DFT results

compound	system	functional	remark	ΔE vs. bulk rutile (P42/mnm) + free H₂O at 0 K [meV per cation]
6-cation-layer rutile (P42/mnm) TiO₂(101) slab in vacuum	2×1 cell, with 1 H2O taken up on each face per 50 Å² cell	LDA on r2SCAN+rVV10 geometries	not checked against measurements; these methods wrongly put other TiO2 phases below rutile	205.9